At the HSE06-D3(BJ)//r²SCAN+rVV10 with a ωB97M-V cluster correction level, the etch step (*Ge)(*Si)SiF2 + HF(g) → (*Ge)SiF3 + *SiH (HF breaking the Si-Si back bond; once the site has reacted with 1 HF) on H/Si0.5Ge0.5(100)-(2×1) at a coverage of one H on each dimer atom (at the Si that starts bonded to F at 1.60, F at 1.61, Si at 2.35 and Ge at 2.39 Å, whose 2.35 Å bond breaks, 1.22 nm² cell) (remark: not checked against measurements; one random arrangement of the alloy) shows an adsorption energy of the pre-reaction complex (negative if exothermic) of -0.25 eV and an E_rxn (product minus isolated reactants) of -1.33 eV.
According to r²SCAN+rVV10, the etch step (*Si)2(*SiH)SiH + Br2(g) → (*Si)2SiHBr + *SiHBr (Br2 breaking the Si-Si dimer bond) on (2×1) Si(100) with H on every dimer atom, one each (A = 1.18 nm² per surface cell) (remark: not checked against measurements) has an adsorption energy of the unreacted molecule (negative = exothermic) of -0.36 eV and an energy change from the separated reactants to the product of -2.66 eV.